Computed values

Formula  Case  Functional  Bader charge of one La atom 3.9 Å from the defect center [e]  Bader charge of one La atom 5.4 Å from the defect center [e]
A-type lanthanum sesquioxide  Sr$_\text{La}$, charge state -1  r²SCAN  2.08  2.08